Computed values

HSE06@PBE run on GaS, sheet finished: electron affinity = 3.59 eV